brucite MgH2O2, at 3 GPa / PBE+D3(BJ) / calculated band gap: 4.8 eV
sphalerite-type cadmium telluride, biaxially strained by +2.4% in the (001) plane, cell otherwise fixed / WC / calculated band gap: 0.4 eV; vs measured: unstrained CdTe (F-43m): band gap = 1.45 eV (bulk)